First-principles data

## Ge7Si (space group Pmm2), (100) plane strained biaxially by +3%, remaining dimensions unchanged
PBEsol results
energy relative to the unstrained cell: 20.47 meV/atom
mean in-plane stress, positive in tension: 4.423 GPa

## Ti3C2Ge (space group P63/mmc), +2.4% biaxial strain in the (0001) plane, other dimensions held
PET-OMAD-S (machine-learned potential) results
energy relative to the unstrained cell: 17.44 meV/atom
mean in-plane stress, positive in tension: 9.237 GPa

## Ni4GeSi3 (space group R3), ε_biax = -2.4% in the (0001) plane
PET-OMat-S (machine-learned potential) results
energy relative to the unstrained cell: 7.956 meV/atom
mean in-plane stress, positive in tension: -4.522 GPa

## Ti3WC4 (space group R-3m), ε_biax = +0.8% in the (10-10) plane
PET-OMAD-S (machine-learned potential) results
energy relative to the unstrained cell: 2.049 meV/atom
mean in-plane stress, positive in tension: 4.095 GPa

## SnZnCu2S4 (space group I-4), (001) plane strained biaxially by +1.6%, remaining dimensions unchanged
PET-OMat-S (machine-learned potential) results
energy relative to the unstrained cell: 4.591 meV/atom
mean in-plane stress, positive in tension: 2.172 GPa

## SnZrBa2O6 (space group P4/mmm), ε_biax = +2.4% in the (001) plane
rigid-ion Morse (force field) results
energy relative to the unstrained cell: 17.08 meV/atom
mean in-plane stress, positive in tension: 7.476 GPa

## HfTiO4 (space group Pmmm), +2% biaxial strain in the (001) plane, other dimensions held
r2SCAN results
remark: doubtful
energy relative to the unstrained cell: 16.86 meV/atom

## ZnMg3O4 (space group P-43m), (001) plane strained biaxially by -1.5%, remaining dimensions unchanged
PBE results
energy relative to the unstrained cell: 4.796 meV/atom
mean in-plane stress, positive in tension: -4.026 GPa